First-principles data

| crystal | symmetry | theory | remark | result | measured |
|---|---|---|---|---|---|
| tetragonal ZrTa2W3 | P4/mmm | SevenNet-0 (machine-learned potential) | - | modulus of rigidity (Hill average) 34.03 GPa; E_Hill 97.12 GPa; elastic stiffness constant C11 269.8 GPa; elastic stiffness constant C12 200.5 GPa; elastic stiffness constant C13 201.9 GPa; elastic stiffness constant C33 248.6 GPa | - |
| MgCd5S4Se2 | Cm | SevenNet-0 (machine-learned potential) | - | modulus of rigidity (Hill average) 14.06 GPa; E_Hill 38.43 GPa; highest Gamma-point phonon wavenumber of the calculated cell 293.7 cm-1; VRH Poisson's ratio 0.367; polycrystalline P-wave velocity 3.858 km/s; speed of sound (shear waves, polycrystal) 1.771 km/s | - |
| CaMgHf2O6 | Imm2 | MACE-MPA-0 (machine-learned potential) | - | modulus of rigidity (Hill average) 83.97 GPa; E_Hill 216.2 GPa; VRH Poisson's ratio 0.287; polycrystalline P-wave velocity 6.393 km/s; speed of sound (shear waves, polycrystal) 3.493 km/s; Debye temperature ΘD from the average sound velocity 499.9 K | - |
| C2SbO3 | C2/m | MACE-MPA-0+D3(BJ) (machine-learned potential) | doubtful: it relaxed to a cell whose proportions differ from the given one's by over 8% | modulus of rigidity (Hill average) 11.80 GPa; E_Hill 30.12 GPa; highest Gamma-point phonon wavenumber of the calculated cell 1688 cm-1; VRH Poisson's ratio 0.277 | - |
| orthorhombic WRh2 | Cmcm | SevenNet-0 (machine-learned potential) | - | modulus of rigidity (Hill average) 57.49 GPa; E_Hill 161.9 GPa; VRH Poisson's ratio 0.408; polycrystalline P-wave velocity 5.006 km/s; speed of sound (shear waves, polycrystal) 1.973 km/s; Debye temperature ΘD from the average sound velocity 272.4 K | - |
| HfTaNb2C4 | Cmmm | SevenNet-l3i5 (machine-learned potential) | - | modulus of rigidity (Hill average) 164.0 GPa; E_Hill 414.7 GPa; VRH Poisson's ratio 0.264; polycrystalline P-wave velocity 6.952 km/s; speed of sound (shear waves, polycrystal) 3.936 km/s; Debye temperature ΘD from the average sound velocity 575.2 K | - |
| orthorhombic Ba2Pd3 | Immm | MACE-MPA-0 (machine-learned potential) | - | modulus of rigidity (Hill average) 18.78 GPa; E_Hill 49.89 GPa; VRH Poisson's ratio 0.328; polycrystalline P-wave velocity 3.152 km/s; speed of sound (shear waves, polycrystal) 1.595 km/s; Debye temperature ΘD from the average sound velocity 178.1 K | - |
| orthorhombic Mn2ZnGaGe2 | Cmcm | MACE-MPA-0 (machine-learned potential) | - | modulus of rigidity (Hill average) 44.24 GPa; E_Hill 113.1 GPa; highest Gamma-point phonon wavenumber of the calculated cell 212.8 cm-1; formation energy referenced to the I4/mmm phases of MnGaGe and MnZnGe 4.301 meV atom⁻¹; VRH Poisson's ratio 0.278; polycrystalline P-wave velocity 4.465 km/s | - |
| orthorhombic Mo2In3Sb | Fmm2 | PET-OMat-S (machine-learned potential) | - | modulus of rigidity (Hill average) 39.94 GPa; E_Hill 102.9 GPa; VRH Poisson's ratio 0.288; polycrystalline P-wave velocity 3.987 km/s; speed of sound (shear waves, polycrystal) 2.176 km/s; Debye temperature ΘD from the average sound velocity 259.5 K | - |
| rhombohedral Sc2ZnSiO6 | R3 | rigid-ion Morse (force field) | - | modulus of rigidity (Hill average) 83.20 GPa; E_Hill 213.2 GPa; elastic stiffness constant C11 335.5 GPa; elastic stiffness constant C12 134.7 GPa; elastic stiffness constant C13 75.02 GPa; elastic stiffness constant C33 251.2 GPa | - |
| CaNi3ZnAl | P2/m | MACE-MPA-0 (machine-learned potential) | - | modulus of rigidity (Hill average) 50.58 GPa; E_Hill 128.8 GPa; VRH Poisson's ratio 0.274; polycrystalline P-wave velocity 5.368 km/s; speed of sound (shear waves, polycrystal) 2.997 km/s; Debye temperature ΘD from the average sound velocity 401.4 K | - |
| monoclinic RbLiMg3O4 | Cm | SevenNet-l3i5+D3(BJ) (machine-learned potential) | - | modulus of rigidity (Hill average) 42.17 GPa; E_Hill 106.0 GPa; VRH Poisson's ratio 0.257; polycrystalline P-wave velocity 6.220 km/s; speed of sound (shear waves, polycrystal) 3.558 km/s; Debye temperature ΘD from the average sound velocity 504.5 K | - |
| CuAu-ordered CuInTe2 | P-4m2 | PET-OMAD-S (machine-learned potential) | - | modulus of rigidity (Hill average) 17.44 GPa; E_Hill 46.70 GPa; elastic stiffness constant C11 77.15 GPa; elastic stiffness constant C12 25.48 GPa; elastic stiffness constant C13 42.40 GPa; elastic stiffness constant C33 60.98 GPa | CuInTe2 (chalcopyrite, I-42d): Young's modulus 64 GPa (ultrasound) |
| Mg2CoPtCu4 | I4/mmm | SevenNet-l3i5 (machine-learned potential) | not the ground state | modulus of rigidity (Hill average) 48.09 GPa; E_Hill 129.1 GPa; elastic stiffness constant C11 218.5 GPa; elastic stiffness constant C12 73.05 GPa; elastic stiffness constant C13 120.4 GPa; elastic stiffness constant C33 165.6 GPa | - |
| trigonal MgCd4Hg3Se8 | P3m1 | PET-MAD-S 1.6+D3(BJ) (machine-learned potential) | - | modulus of rigidity (Hill average) 15.12 GPa; E_Hill 41.19 GPa; elastic stiffness constant C11 70.99 GPa; elastic stiffness constant C12 41.32 GPa; elastic stiffness constant C13 35.92 GPa; elastic stiffness constant C33 79.41 GPa | - |
| tetragonal La3CuN3 | P4/mmm | PET-OMat-S (machine-learned potential) | - | modulus of rigidity (Hill average) 55.02 GPa; E_Hill 141.4 GPa; elastic stiffness constant C11 179.9 GPa; elastic stiffness constant C12 77.36 GPa; elastic stiffness constant C13 64.15 GPa; elastic stiffness constant C33 219.2 GPa | - |
| rhombohedral B4PBiSb2 | R3m | DFT-PBEsol | - | modulus of rigidity (Hill average) 84.21 GPa; E_Hill 200.5 GPa; elastic stiffness constant C11 223.8 GPa; elastic stiffness constant C12 55.47 GPa; elastic stiffness constant C13 38.02 GPa | - |
| rhombohedral KIrSe2 | R3m | PET-OMat-S (machine-learned potential) | - | modulus of rigidity (Hill average) 30.26 GPa; E_Hill 76.49 GPa; elastic stiffness constant C11 123.9 GPa; elastic stiffness constant C12 39.38 GPa; elastic stiffness constant C13 27.89 GPa; elastic stiffness constant C33 69.84 GPa | - |
| orthorhombic VWTi2Si4 | Pmm2 | SevenNet-l3i5 (machine-learned potential) | - | modulus of rigidity (Hill average) 61.24 GPa; E_Hill 163.9 GPa; VRH Poisson's ratio 0.338; polycrystalline P-wave velocity 6.298 km/s; speed of sound (shear waves, polycrystal) 3.114 km/s; Debye temperature ΘD from the average sound velocity 426.3 K | - |
| rhombohedral Hf2PdN | R-3m | PET-OMat-S (machine-learned potential) | - | modulus of rigidity (Hill average) 66.78 GPa; E_Hill 177.2 GPa; elastic stiffness constant C11 282.5 GPa; elastic stiffness constant C12 105.7 GPa; elastic stiffness constant C13 112.5 GPa; elastic stiffness constant C33 311.6 GPa | - |
| rhombohedral MgCd2Zn2Se5 | R3m | PET-MAD-S 1.6 (machine-learned potential) | - | modulus of rigidity (Hill average) 19.98 GPa; E_Hill 53.14 GPa; elastic stiffness constant C11 78.70 GPa; elastic stiffness constant C12 39.37 GPa; elastic stiffness constant C13 33.90 GPa; elastic stiffness constant C33 97.48 GPa | - |
| monoclinic Pb6Se4S | C2 | DFT-PBEsol | - | modulus of rigidity (Hill average) 16.52 GPa; E_Hill 43.33 GPa; highest Gamma-point phonon wavenumber of the calculated cell 183.6 cm-1; formation energy referenced to the C2/m phases of Pb6S5 and Pb6Se5 5.152 meV atom⁻¹; VRH Poisson's ratio 0.311; polycrystalline P-wave velocity 2.691 km/s | - |
| InGa3Sb2As2 | R3m | PET-OMat-S (machine-learned potential) | - | modulus of rigidity (Hill average) 28.04 GPa; E_Hill 70.38 GPa; elastic stiffness constant C11 90.25 GPa; elastic stiffness constant C12 29.76 GPa; elastic stiffness constant C13 23.02 GPa; elastic stiffness constant C33 99.03 GPa | - |
| δ-WN | P-6m2 | PET-OMAD-S (machine-learned potential) | - | modulus of rigidity (Hill average) 116.8 GPa; E_Hill 316.2 GPa; elastic stiffness constant C11 554.1 GPa; elastic stiffness constant C12 214.3 GPa; elastic stiffness constant C13 286.3 GPa; elastic stiffness constant C33 571.1 GPa | WN (phase not stated): Young's modulus 390 GPa (single crystal) |